Computed values

rhombohedral ordered Hf0.25Zr0.75O2 (space group R-3m)
functional: GW (G₀W₀@r²SCAN)
computed smallest direct gap: 5.220 eV

Pb3Sn2O7 (space group R-3c)
functional: HSE
computed smallest direct gap: 3.370 eV